Computed values

CoRh3 (P-6m2)
functional: DFT-r2SCAN
nearest-neighbour Co–Rh distance: 2.56 Å
Rh–Rh nearest-neighbor distance: 2.67 Å

LaRuIn (C2/m)
functional: DFT-r2SCAN
Ru–Ru nearest-neighbor distance: 2.39 Å
nearest-neighbour Ru–In distance: 2.84 Å
nearest-neighbour La–Ru distance: 2.88 Å

Ni4PdPt3 (P4/mmm)
functional: DFT-r2SCAN
nearest-neighbour Ni–Pt distance: 2.57 Å
nearest-neighbour Ni–Pd distance: 2.59 Å

CsCu(SO4)2 (P-1)
functional: DFT-r2SCAN
nearest-neighbour S–O distance: 1.45 Å
nearest-neighbour Cu–O distance: 1.84 Å
nearest-neighbour Cs–O distance: 3.12 Å